Simulation summary

Formula	Symmetry	Functional	Theoretical band gap [eV]
GeHfNi5	P4/mmm	HSE06	0.00
C11H12N2O4S	P-1	HSE06	3.84